Calculated properties

- TaPt$_{2}$ [Cmcm], uniaxial strain ε = +1.5% along [100]: PBEsol lowest optical phonon at the zone centre (negative if imaginary) 58.49 cm⁻¹
- Nb$_{2}$Mn$_{3}$Si [R$\bar{3}$m]: PBEsol elastic constant C13 150.7 GPa, elastic constant C33 413.9 GPa, elastic constant C44 110.5 GPa, largest spin moment on one atom 0.988 μB, Poisson's ratio (Hill average) 0.306, longitudinal speed of sound in a polycrystal 6.859 km/s
- SrCa$_{2}$As$_{2}$ [P$\bar{3}$m1], +1.2% (0001) biaxial strain: mBEEF energy relative to the unstrained cell 2.077 meV/atom, mean in-plane stress, positive in tension 0.904 GPa
- Mg$_{2}$InRu$_{3}$Ir$_{3}$Sn$_{3}$ [Imm2]: SevenNet-l3i5 (machine-learned potential) shear modulus (Hill average) 26.24 GPa, Young's modulus (Hill average) 74.14 GPa, highest zone-centre vibration of the computed cell 243.2 cm⁻¹, energy of mixing from MgRuIrSn and InRuIrSn in the F-43m structure -6.805 meV/atom, Poisson's ratio (Hill average) 0.413, longitudinal speed of sound in a polycrystal 3.873 km/s
- Mg$_{4}$STe$_{3}$ [Cm], +2% (001) biaxial strain: r2SCAN lowest optical phonon at the zone centre (negative if imaginary) 46.58 cm⁻¹, mean electronic relative permittivity 4.776, long-wavelength refractive index (mean over directions) 2.185
- Mg$_{6}$TeS$_{4}$Se [Cm]: AK13 electron effective mass 0.40 electron masses
- RuAl$_{7}$ [P2/m]: HSE06 volume 15.3 Å³ per atom
- PbHg$_{3}$S$_{4}$ [I$\bar{4}$2m]: HSE06 calculated band gap 1.61 eV
- Ni$_{2}$CuAl [Pmmm]: HSE06 density of states within about 0.2 eV of the Fermi level 0.227 states/eV per atom, mean Fermi velocity 8.082 10⁵ m/s
- HfSn3SSe7 [P3m1], +2.4% biaxial strain in the (0001) plane: r2SCAN+D3(BJ) energy relative to the unstrained cell 12.11 meV/atom, mean in-plane stress, positive in tension 3.027 GPa
- Rb2ZnO2 [I4/mmm]: HSE06 calculated band gap 3.39 eV
- CdZnPb$_{2}$Sb$_{4}$ [I$\bar{4}$]: LDA density of states within about 0.2 eV of the Fermi level 0.091 states/eV per atom
- wurtzite BeSe [P6$_{3}$mc], -1.5% (11$\bar{2}$0) biaxial strain: r2SCAN volume 16.9 Å³ per atom
- CoCuAl$_{2}$ [Cmme], at the lattice parameters of IrCuAl$_{2}$: r2SCAN+rVV10 density of states within about 0.2 eV of the Fermi level 0.118 states/eV per atom
- Cu$_{4}$ZrS$_{4}$ [I$\bar{4}$2m], -1.6% (110) biaxial strain: PBEsol energy relative to the unstrained cell 4.680 meV/atom, mean in-plane stress, positive in tension -2.701 GPa
- CaSnZnSb$_{2}$ [Cmc2$_{1}$]: HSE06 volume 28.0 Å³ per atom